Computed values

underdense amorphous InGaZnO4 of density 4.75 g/cm³, O atom (neighbours Ga at 1.96 Å (which has 4 O), In at 2.19 Å (5 O), In at 2.21 Å (5 O), In at 2.25 Å (5 O); 2.71 Å from the defect) at an O vacancy (charge +2; the missing O was bonded to 2 In, 1 Ga and 1 Zn; nearest metals Ga at 2.1 Å, In at 2.2 Å, In at 2.7 Å, Zn at 2.9 Å and Ga at 3.1 Å)
functional: r²SCAN
remark: such values missed their lab check; a learned potential made the glass; includes a lasting rearrangement of the glass
C_Q (e²qQ/h) of ¹⁷O: 1.59 MHz
asymmetry parameter of the nuclear quadrupole interaction: 0.56